Calculated properties

When a scandium substitutional on hafnium complexed with a niobium substitutional on hafnium in m-HfO2 (charge -1, spin 1/2, about C1 symmetry, nucleus: Nb with 7 O at 1.96 to 2.28 Å, part of the defect and with the most spin) is calculated with PBEsol on HSE06 geometries, the atomic spin population (Voronoi partitioning) is 0.691 electrons.

When a single Sn impurity in hydrogenated a-SiC with 42% H (charge 0, mean over cells) is calculated with PBEsol on r2SCAN geometries (remark: not checked against measurements; the glass is a bond-switching model; a lower path may be missing), the diffusion barrier for 10 Å of travel starting at the global-minimum site is 2.49 eV.